| Crystal | System | Theory | Remark | Result |
|---|---|---|---|---|
| pristine (2×2) adatom–rest-atom Si(111) slab after HBr adsorption at 3.9 per nm² | removal of one surface atom as SiBr4(g), 1.53 nm² surface cell | RPBE//r²SCAN+rVV10 | not checked against measurements; a rebuilt layer, which a real surface needn't reach; an upper bound | removal energy (at the easiest site found, with any ligands taken from the surface) 3.17 eV |
| Pbcn SnO2 (001) slab model (α-PbO2 prototype, 10 cation layers, no substrate) | bare slab, Miller indices for a 4.7 × 5.7 × 5.2 Å cell | r²SCAN+rVV10 | not checked against measurements | mean bond length in cation layer 1 (counted from the surface, mean of both faces) 2.041 Å; mean bond length in cation layer 2 (counted from the surface, mean of both faces) 2.062 Å; mean bond length in cation layer 3 (counted from the surface, mean of both faces) 2.062 Å; mean bond length in cation layer 4 (counted from the surface, mean of both faces) 2.065 Å; mean bond length in cation layer 5 (counted from the surface, mean of both faces) 2.064 Å |